First-principles data

Calculations on a neutral vacant silver site (site 2 of 8) in monoclinic AuAg2 (space group Cm, No. 8) (in the gold-rich limit, using a cell of 36 atoms) with MACE-MPA-0 (machine-learned potential) yield a formation enthalpy of 0.63 eV. Calculations on a neutral vacant sulfur site (next to 4 Pb and 2 Sn) in orthorhombic SnPb3S4 (space group Cmmm, No. 65) (32-atom simulation cell, with respect to the elemental phases) with PBEsol yield a formation enthalpy of 2.04 eV. Calculations on a (11-20)-oriented rhombohedral Al2CS surface (space group R3m, No. 160) (3.5 Å thick film) with PBE0@PBE yield an ionization energy of 5.80 eV. Calculations on a (010)-oriented orthorhombic molybdenum hemicarbide surface (9.1 Å thick film) with PBE yield a work function Φ of 4.15 eV. In experiments on Mo2C (phase not stated), the work function is 4.74 eV. With PBEsol, we obtain for hexagonal HfNi3 (space group P6_3/mmc, No. 194) an electronic density of states near the Fermi level (within about 0.4 eV) of 0.385 states/eV per atom. Calculations on the (001) surface of LiNbO3 (space group C2/c) (19.6 Å film) with PBEsol yield an electron affinity χ of 3.50 eV. As measured, LiNbO3 (R3c) has an electron affinity of 1.5 eV. Calculations on a (100)-oriented orthorhombic MnFeCo surface (space group Fmm2, No. 42) (5.5 Å thick film) with PBEsol (remark: doubtful) yield an electronic density of states near the Fermi level (within about 0.2 eV) of 1.384 states/eV per atom, a spin polarization near E_F of -16.06 % and a max. atomic spin moment m_s of 3.711 μ_B. Calculations on silicon-site arsenic (site 1 of 2) in 6R-calcium disilicide (1 in every 16 substituted) with r2SCAN yield an electronic density of states near the Fermi level (within about 0.4 eV) of 0.218 states/eV per atom. Calculations on a (0001)-oriented rhombohedral TaMo4 surface (space group R-3m, No. 166) (4.6 Å thick film) with PBEsol yield a work function Φ of 3.89 eV. Calculations on a (010)-oriented orthorhombic ordered W0.5Mo0.5Si2 surface (space group Cmmm, No. 65) (15.7 Å thick film) with PBEsol yield a calculated energy gap of 0.00 eV. With PBEsol, we obtain for titanium-site niobium (6-fold site) in monoclinic ordered Hf0.5Ti0.5O2 (space group Cm, No. 8) (with 16.7% niobium) a total magnetic moment per cell of 1 μ_B and a max. atomic spin moment m_s of 0.266 μ_B. Calculations on a (010)-oriented monoclinic PtAu3 surface (space group C2/m, No. 12) (5.7 Å thick film) with RPBE yield a calculated energy gap of 0.00 eV. With PBE+D3, we obtain for the (110) surface of zinc-blende AlP (space group F-43m) (3.8 Å film) an electron affinity χ of 3.55 eV. Calculations on arsenic-site sulfur in rhombohedral Sb3AsSe3 (space group R3m, No. 160) (1 in every 4 substituted) with r2SCANh yield a calculated HOMO-LUMO gap of 1.020 eV, a total magnetic moment per cell of 1 μ_B and a max. atomic spin moment m_s of 0.142 μ_B. Calculations on WMoSe4 (space group Pmmn) with r2SCAN+D3(BJ)-ATM yield a mean atomic volume of 20.8 Å^3/atom. Calculations on the (101) surface of CoNiSi4 (space group P4/mmm) (9.2 Å film) with PBEsol yield a surface formation energy of 1.50 J m-2.